## C14H14ClNO4 (P-1, No. 2)
r2SCAN+rVV10 shifted to the HSE06 gap results
computed absorption onset relative to the band gap: 0.04 eV
photon energy at which the direct absorption coefficient reaches 10 μm⁻¹: 2.86 eV
absorption coefficient at 589 nm from direct transitions: 0.00 per μm
η_max of an ideal 0.5 μm thick solar cell (direct transitions only): 7.9 %

## Ir3CrLa2P4 (P-4m2, No. 115)
r²SCAN results
magnetization M: 0.00 μB per atom

## ordered SnTe0.2Se0.8 (C2/m, No. 12)
r2SCAN+rVV10 results
orbital-resolved DOS at EF for Sn 5s (eV⁻¹ per Sn atom): 0.001
orbital-resolved DOS at EF for Sn 5p (eV⁻¹ per Sn atom): 0.006
orbital-resolved DOS at EF for Te 5s (eV⁻¹ per Te atom): 0.002
orbital-resolved DOS at EF for Te 5p (eV⁻¹ per Te atom): 0.002
orbital-resolved DOS at EF for Se 4p (eV⁻¹ per Se atom): 0.002

## PdZr2 (I4/mcm, No. 140)
r²SCAN results
imaginary part of the interband dielectric function at 0.5 eV: 112
imaginary part of the interband dielectric function at 0.75 eV: 78
imaginary part of the interband dielectric function at 1 eV: 61
imaginary part of the interband dielectric function at 1.25 eV: 43
imaginary part of the interband dielectric function at 1.5 eV: 31
imaginary part of the interband dielectric function at 2 eV: 22

## NiCu2Si (P4/mmm, No. 123)
r²SCAN results
imaginary part of the interband dielectric function at 3 eV: 9.0
imaginary part of the interband dielectric function at 5 eV: 8.5

## Zn16IrZr2 (R3m, No. 160)
r²SCAN results
free-carrier plasma frequency: 2.98 eV
Fermi velocity vF (rms): 4.57 ×10⁵ m/s
resistivity–mean free path product (ρλ): 27.5 ×10⁻¹⁶ Ω m²
minimum unscreened plasma frequency: 2.48 eV
largest principal plasma frequency: 3.21 eV
resistivity scaling figure of merit ρλ for the best axis: 24.0 ×10⁻¹⁶ Ω m²

## In7AuBa2 (P4mm, No. 99)
r²SCAN results
average net Bader charge per Ba atom: 1.27 e
average net Bader charge per Au atom: -1.14 e
average net Bader charge per In atom: -0.20 e

## Y8GeTe3Se3 (R-3m, No. 166)
r2SCAN+rVV10 results
D(EF) with spin-orbit interaction: 0.45 per eV per atom

## KHF (C2/m, No. 12)
r2SCAN+rVV10 results
atomic volume: 16.8 Å³ per atom

## PdMn2Te6 (P-31m, No. 162)
r2SCAN+rVV10 results
3d orbital population per Mn atom (occupied states): 5.5
manganese 3d band centre (filled states only, Fermi level at zero): -3.38 eV
4d orbital population per Pd atom (occupied states): 9.1
palladium 4d band centre (filled states only, Fermi level at zero): -3.86 eV
5s orbital population per Te atom (occupied states): 1.9
tellurium 5s band centre (filled states only, Fermi level at zero): -11.47 eV

## VCd2Cl6 (R-3, No. 148)
HSE results
computed VBM–CBM gap: 3.09 eV

## HfRu2RhB (P4/mmm)
r²SCAN results
DOS(EF): 0.33 per eV per atom

## AmLa3O7 (Cmcm, No. 63)
r²SCAN results
average QTAIM atomic volume of La: 18.8 Å^3
average QTAIM atomic volume of Am: 15.1 Å^3
average QTAIM atomic volume of O: 15.0 Å^3

## AuAgPt (C2/m, No. 12)
r²SCAN results
volume-normalised absorption cross-section of a small spherical particle in water over 400–700 nm: 18 μm²/μm³
volume-normalised absorption cross-section of a small spherical particle in water over 700–1350 nm: 5.2 μm²/μm³

## NiPt3Cu4 (Immm)
r²SCAN results
(ρλ)_max (worst transport axis): 21.9 ×10⁻¹⁶ Ω m²

## VTiO3 (R-3, No. 148)
r²SCAN results
Néel temperature: 469 K
magnetic ordering temperature in the mean-field approximation: 904 K
Weiss temperature: -932 K
energy width of the spin-wave spectrum: 183 meV
maximum spin-wave velocity: 59 km/s
lowest magnon velocity: 24 km/s

## RuMoZr2 (P4/mmm, No. 123)
r²SCAN results
DOS(EF): 0.78 per eV per atom

## Mo2CaO4 (Fd-3m, No. 227)
r2SCAN+U results
magnitude of CQ(Mo): 2.11 MHz
Mo NQR frequency ν_NQR (highest line): 0.623 MHz
electric field gradient Vzz at O: -2.77 ×10²¹ V/m²
O quadrupolar asymmetry parameter ηQ: 0.07
magnitude of CQ(O): 1.72 MHz
O NQR frequency ν_NQR (highest line): 0.515 MHz

## GeIrSe (P2_1/c, No. 14)
r²SCAN results
4s orbital population per Ge atom (occupied states): 1.5
centre of gravity of the occupied Ge 4s states with respect to the top of the valence band: -8.46 eV
4p orbital population per Ge atom (occupied states): 2.5
centre of gravity of the occupied Ge 4p states with respect to the top of the valence band: -3.45 eV
5d orbital population per Ir atom (occupied states): 7.9
centre of gravity of the occupied Ir 5d states with respect to the top of the valence band: -2.84 eV

## NaLa2TaO6 (P21/c)
r²SCAN results
shear modulus: 56.0 GPa
tensile modulus: 143 GPa
lateral contraction ratio ν: 0.28
crystallographic density Dx: 6.91 g cm⁻³
hydrostatic bulk modulus: 108 GPa
elastic anisotropy (universal index): 0.24

## W3Se4S2 (P-6m2)
r2SCAN shifted to the HSE06 gap + SOC results
computed absorption onset relative to the band gap: 0.80 eV
photon energy at which the direct absorption coefficient reaches 10 μm⁻¹: 2.24 eV
absorption coefficient at 589 nm from direct transitions: 6.8 per μm
η_max of an ideal 0.5 μm thick solar cell (direct transitions only): 13.0 %

## UPaO5 (C2/c, No. 15)
r2SCAN shifted to the HSE06 gap results
photon energy at which the direct absorption coefficient reaches 1 μm⁻¹: 3.98 eV
computed absorption onset relative to the band gap: 0.43 eV
photon energy at which the direct absorption coefficient reaches 10 μm⁻¹: 6.06 eV
absorption coefficient at 589 nm from direct transitions: 0.00 per μm
η_max of an ideal 0.5 μm thick solar cell (direct transitions only): 0.1 %

## VGaCsF6 (P312, No. 149)
r2SCAN+U results
electric field gradient Vzz at F: 7.75 ×10²¹ V/m²
F quadrupolar asymmetry parameter ηQ: 0.68

## Zr4FeZn (P4/mcc)
r2SCAN + SOC results
magnetic anisotropy constant K: -0.50 MJ/m³
magnetic anisotropy energy (MAE): -0.37 meV per magnetic atom

## Au2NbZrGe4 (P4mm, No. 99)
r²SCAN results
atomic volume: 17.6 Å³ per atom

## Ba3Bi2O6 (P-1)
r2SCAN shifted to the HSE06 gap results
photon energy at which the direct absorption coefficient reaches 1 μm⁻¹: 4.16 eV
computed absorption onset relative to the band gap: 0.11 eV
photon energy at which the direct absorption coefficient reaches 10 μm⁻¹: 4.41 eV
absorption coefficient at 589 nm from direct transitions: 0.00 per μm
η_max of an ideal 0.5 μm thick solar cell (direct transitions only): 0.0 %

## TiZrPbRaO6 (P4mm, No. 99)
r²SCAN results
E_hull: 39 meV/atom
cohesive energy: 6.16 eV per atom
crystallographic density Dx: 7.74 g cm⁻³
energy of formation including the spin-orbit interaction: -2.961 eV per atom

## CsTi3O(PO4)(P2O7)2 (Cm)
r²SCAN results
effective mass of electrons: 15.00 m_e

## VKPS5 (C2/m, No. 12)
r2SCAN+rVV10 results
magnetization M: 0.12 μB per atom

## BaSr3Ag4 (Im-3m)
r²SCAN results
unscreened Drude ħω_p: 4.80 eV
lowest plasmon frequency: 7.03 eV
total solar absorptance of an opaque surface: 42 %
visible light transmission (VLT) through a 10 nm film: 42 %
⟨ε2^inter⟩ (800–2500 nm): 7.1

## Zn2Au2Sc3 (Cmmm, No. 65)
r²SCAN results
orbital-resolved DOS at EF for Sc 3d (eV⁻¹ per Sc atom): 1.31
orbital-resolved DOS at EF for Au 5d (eV⁻¹ per Au atom): 0.13
orbital-resolved DOS at EF for Zn 3d (eV⁻¹ per Zn atom): 0.023

## CdBiRbTe3 (P2_1/m, No. 11)
r2SCAN+rVV10 results
average QTAIM atomic volume of Rb: 29.6 Å^3
average QTAIM atomic volume of Bi: 26.6 Å^3
average QTAIM atomic volume of Cd: 22.5 Å^3
average QTAIM atomic volume of Te: 46.8 Å^3